Q: What does r²SCAN give for Ca2AlSbO6 in P21/c?
A: The E$_{f}$ is -2.80 eV per atom.

Task: estimate the r²SCAN result for Lu$_{7}$MgAl$_{7}$SiO$_{24}$ in P1, no. 1.
Answer: E$_{f}$ -3.51 eV per atom

Task: estimate the GGA-PBEsol result for Zr$_{13}$Hg$_{6}$N$_{8}$ in P-3m1, no. 164.
Answer: E$_{f}$ -1.28 eV per atom

Task: estimate the r²SCAN result for Ba$_{3}$Nb$_{8}$H$_{2}$O$_{11}$ in I4/mmm, no. 139.
Answer: E$_{f}$ -2.29 eV per atom

Task: estimate the r²SCAN result for Al2Zr2P2F7 in I4/mmm.
Answer: E$_{f}$ -3.13 eV per atom

Task: estimate the HSEsol result for Cd$_{2}$Fe(BF$_{4}$)$_{2}$F$_{6}$ in P-1, no. 2.
Answer: E$_{f}$ -2.58 eV per atom

Task: estimate the r²SCAN+D4 result for CuTe$_{2}$ in P-3m1, no. 164.
Answer: E$_{f}$ 0.00 eV per atom

Task: estimate the r²SCAN result for Sc$_{5}$Se$_{6}$S$_{2}$ in P2$_{1}$, no. 4.
Answer: E$_{f}$ -1.86 eV per atom

Task: estimate the r²SCAN result for ZrCoBi in F-43m, no. 216.
Answer: E$_{f}$ -0.42 eV per atom

Q: What does r²SCANh give for Zn$_{8}$TlAl$_{7}$As$_{8}$S$_{8}$ in R3m, no. 160?
A: The E$_{f}$ is -0.77 eV per atom.

Q: What does HSE give for LuCuO$_{2}$ in R-3m, no. 166?
A: The E$_{f}$ is -2.49 eV per atom.

Task: estimate the r²SCAN+rVV10 result for Zn3(SeH)2Se2 in Fdd2.
Answer: E$_{f}$ -0.54 eV per atom